Computed values

[DFT-r2SCAN] BaIrF6 (R-3), (10-10) surface, ending in F over half a plane of F and F: moment within spheres of topmost atoms (Ir) = 0.54 μB
[DFT-r2SCAN] UPdSb (P63/mmc, No. 194), (10-10) surface plane, outermost layer half a layer of U, subsurface PdSb: moment within spheres of topmost atoms (U) = 2.69 μB
[DFT-r2SCAN] SnV4S8 (F-43m, No. 216), (110) surface plane, outermost layer S (out of VS), subsurface half a layer of S, V (out of VS), SnV2S4, VS, 2 S, VS and SnV2S4: moment within spheres of topmost atoms (V) = 0.90 μB
[r²SCAN+U] MnFe3O5 (Cmcm, No. 63), (132) surface plane, outermost layer O (out of FeO), subsurface Fe (out of FeO) and O: moment within spheres of topmost atoms (Fe) = 3.17 μB, moment within spheres of topmost atoms (Mn) = 3.86 μB
[r²SCAN+U] dittmarite-type KNiPO4·H2O, (110) surface plane, outermost layer H, subsurface O and O: moment within spheres of topmost atoms (Ni) = 1.66 μB
[r²SCAN+rVV10] MnTi2S6 (P-3m1, No. 164), (0001) surface plane, outermost layer S, subsurface Ti, S, S and Mn: moment within spheres of topmost atoms (Mn) = 3.04 μB
[DFT-r2SCAN] GdCuO2 (R-3m), (11-20) surface, ending in GdCuO2 over GdCuO2: moment within spheres of topmost atoms (Gd) = 6.79 μB
[DFT-r2SCAN] Gd6BiO12 (R-3, No. 148), (0001) surface plane, outermost layer 3 O, subsurface 3 O and 3 Gd: moment within spheres of topmost atoms (Gd) = 6.80 μB